zinc blende AlAs, interstitial magnesium, in the energetically most favorable arrangement on its migration route / PBEsol (remark: not checked against measurements) / isotropic principal value of the elastic dipole (positive if it expands the crystal) (charge +2, Fermi level at the valence band top): 7.5 eV